DFT results

1. InGaZnO4 (amorphous, quench rate = 3 K/ps), Ga atom (bonded to 5 O at 1.88 to 2.16 Å), defect-free, melt-quenched sample 4: r2SCAN (remark: such values missed their lab check; a learned potential made the glass) ⁷¹Ga quadrupolar coupling constant C_Q -11.1 MHz, EFG tensor asymmetry 0.32